First-principles data

| Formula | System | Functional | Remark | Change in vacuum level on adsorption (after minus before) [eV] |
|---|---|---|---|---|
| amorphous Al2O3 surface with OH at an areal density of 7.2 nm⁻² | reacted Al(NMe2)3 (turned into C6H19AlN3 (with H from the slab, on Al and O)), surface coverage 0.90 nm⁻² | r2SCAN on r2SCAN+rVV10 geometries | one small patch, and a learned potential made the glass; the surface is metastable, as it has a lower form; other products may be lower | -1.10 |
| α-cristobalite SiO2(101) slab with single (Q3) silanols at a coverage of 4.9 nm⁻² | adsorbed product of the step O-SiHCl2* + H2O → O-SiHCl(OH)* + HCl (earlier: SiHCl3 binds at O-H and loses Cl as HCl), surface coverage 0.61 nm⁻² | r2SCAN on r2SCAN+rVV10 geometries | the product may have lower forms | 0.02 |
| β-Si3N4(0001) surface with 6.0 NH2 and 6.0 NH groups per nm² | adsorbed product of the step N-H* + SiH(NMe2)3 → N-SiH(NMe2)2* + HNMe2, surface coverage 0.67 nm⁻² | r2SCAN on r2SCAN+rVV10 geometries | the product may have lower forms | 0.07 |
| pristine monoclinic HfO2(001) | reacted MeOH (split into CH3O (on Hf) and H (on O)), surface coverage 0.95 nm⁻² | r2SCAN on r2SCAN+rVV10 geometries | the surface is metastable, as it has a lower form; other products may be lower | -0.20 |
| bare Si(100) in the p(2×2) buckled-dimer reconstruction | reacted SiCl2 (split into ClSi (on Si) and Cl (on Si)), surface coverage 0.85 nm⁻² | r2SCAN on r2SCAN+rVV10 geometries | other products may be lower | 0.05 |
| amorphous InGaZnO4 surface with OH at an areal density of 6.9 nm⁻² | adsorbed product of the step O-H* + SiH3(NiPr2) → O-SiH3* + HNiPr2, surface coverage 0.86 nm⁻² | r2SCAN on r2SCAN+rVV10 geometries | one small patch, and a learned potential made the glass; the surface is metastable, as it has a lower form; the product may have lower forms | 0.04 |
| pristine monoclinic ZrO2(-111) | reacted hexafluoroacetylacetone (enol) (split into C5HF6O2 (on Zr) and H (on O)), surface coverage 0.75 nm⁻² | r2SCAN on r2SCAN+rVV10 geometries | other products may be lower | -0.20 |